Formula & Case & Functional & Relaxation volume (charge +1, Fermi level at the valence band top) [Å³] & Relaxation volume (charge +1, Fermi level at the conduction band bottom) [Å³] & Slope of the formation energy with tensile biaxial strain in the (001) plane (charge +1, Fermi level at the valence band top, minimum over orientations) [meV/%] & Slope of the formation energy with tensile biaxial strain in the (001) plane (charge +1, Fermi level at the valence band top, maximum over orientations) [meV/%] & Slope of the formation energy with tensile strain under uniaxial stress along [110] (charge +1, Fermi level at the valence band top, minimum over orientations) [meV/%] & Slope of the formation energy with tensile strain under uniaxial stress along [110] (charge +1, Fermi level at the valence band top, maximum over orientations) [meV/%] \\
\hline
Si & Ni-S pair (Ni$_{\mathrm{i}}$–S$_{\mathrm{Si}}$), minimum-energy configuration at every charge state & r2SCAN & 6.0 & 3.1 & -77 & 2 & -73 & 7 \\